| formula | case | theory | remark | migration volume ΔVm = ∂Em/∂P [Å³] | biaxial strain sensitivity of the activation energy for migration, (001) plane, tension positive [meV/%] | minimum strain derivative of the migration barrier over orientations, uniaxial stress along [100] (tensile strain positive) [meV/%] | (∂Em/∂ε)_max over orientations, uniaxial stress along [100], tension positive [meV/%] |
|---|---|---|---|---|---|---|---|
| low quartz (SiO2) | migration of the gallium interstitial, path: the lowest for long-range travel along one line, charge +3 | PBEsol | a rival form or path lies close; not checked against measurements | -4.4 | -9 | -21 | 27 |